Calculations on ordered In0.75Ga0.25N (Cm) (+1.2% biaxial strain parallel to (001)) with GFN1-xTB (tight binding) yield an energy relative to the unstrained cell of 1.784 meV/atom and a mean in-plane stress, positive in tension of 1.441 GPa.